Simulation summary

La substituting for Sr in SrHgPb (Cmc21) (1 in 8) was studied in r²SCAN, where its lattice constant a equals 5.056 Å, its lattice constant b equals 8.750 Å, its lattice constant c equals 8.271 Å, its mean distance from the doped site to its 14 nearest neighbours equals 3.657 Å and its change in volume per atom equals -0.118 %.

SrRuGe₃ (P6₃/mmc) was studied in r²SCAN, where its lattice constant a equals 6.159 Å and its lattice constant c equals 5.904 Å.

Within r²SCAN, a sodium-for-calcium substitution (Na_Ca) (4-fold site) in calcium hafnate (Cmcm) (1 in 8) is found to have a lattice constant a of 7.956 Å, a lattice constant b of 8.019 Å, a lattice constant c of 8.053 Å, a mean distance from the doped site to its 4 nearest neighbours of 2.390 Å and a change in volume per atom of -0.149 %.

Within r²SCAN, Te substituting for Se (site 3 of 3) in Mg4Zn4S5Se3 (P3m1) (1 in 9) is found to have a lattice constant a of 3.989 Å, a lattice constant c of 26.20 Å, a mean distance from the doped site to its 4 nearest neighbours of 2.694 Å and a change in volume per atom of 1.115 %.

Au substituting for Pd (12-fold site) in Pd5InGe (P4/mmm) (1 in 20) was studied in r²SCAN, where its lattice constant a equals 4.030 Å, its lattice constant c equals 6.984 Å, its mean distance from the doped site to its 12 nearest neighbours equals 2.863 Å and its change in volume per atom equals 0.589 %.

Within r²SCAN, RhCo₃Al₄ (P4/mmm) is found to have a lattice constant a of 2.868 Å and a lattice constant c of 11.43 Å.

A (100)-oriented film of Mg₂LaSnGe (about 9 Å thick) was studied in GGA-PBEsol, where its lattice constant a equals 4.412 Å, its lattice constant b equals 12.30 Å, its mean distance to the nearest neighbour equals 2.801 Å and its height between the outermost atoms equals 7.377 Å.

BeAg₂GeTe₄ (Fmm2) was studied in GGA-PBEsol, where its lattice constant a equals 8.387 Å, its lattice constant b equals 8.366 Å, its lattice constant c equals 12.79 Å, its density equals 5.979 g/cm³, its mean distance to the nearest neighbour equals 2.551 Å and its mean distance from Ge to its 4 nearest neighbours equals 2.668 Å.

Within r²SCAN, a lead-for-zinc substitution (Pb_Zn) (site 2 of 2) in monoclinic zinc diarsenide (1 in 8) is found to have a lattice constant a of 9.553 Å, a lattice constant b of 7.798 Å, a lattice constant c of 8.032 Å, a mean distance from the doped site to its 4 nearest neighbours of 2.882 Å and a change in volume per atom of 3.620 %.

Within r²SCAN, a barium-for-rubidium substitution (Ba_Rb) (next to 2 Br and 4 Cl) in Rb₄Cl₃Br (I4/mmm) (1 in 16) is found to have a lattice constant a of 6.729 Å, a lattice constant c of 13.43 Å, a mean distance from the doped site to its 6 nearest neighbours of 3.180 Å and a change in volume per atom of 1.171 %.

A sodium-for-gallium substitution (Na_Ga) in zinc-blende gallium arsenide (F-43m) (1 in 16) was studied in r²SCAN, where its lattice constant a equals 5.703 Å, its mean distance from the doped site to its 4 nearest neighbours equals 2.683 Å and its change in volume per atom equals 1.962 %.

A hafnium-for-zirconium substitution (Hf_Zr) (13-fold site) in Zr₅Ru (C2/m) (1 in 30) was studied in r²SCAN, where its lattice constant a equals 11.00 Å, its lattice constant b equals 3.317 Å, its lattice constant c equals 7.393 Å, its mean distance from the doped site to its 13 nearest neighbours equals 3.184 Å and its change in volume per atom equals -0.125 %.